First-principles data

With DFT-PBEsol, we obtain for the (110) Zr2Pt2AlBi surface (I-42d, No. 122) (11.2 Å film) a surface energy of 1.8 J/m2.